Computed values

rutile TiO2 with 1 La for Ti and 1 P for Ti in 16 formula units, lowest arrangement found, stress-free, space group P1; r²SCAN+rVV10 (remark: not checked against measurements; the rutile cell is partly reconstructed; the rutile cell can't hold a distortion that may lower it); effective coordination number (ECoN) of P 4; largest deviation of P from its ideal lattice site 0.82 Å; mean lanthanum–ligand distance 2.342 Å; d_min of La bonds 2.290 Å; effective coordination number (ECoN) of La 6; largest deviation of La from its ideal lattice site 0.39 Å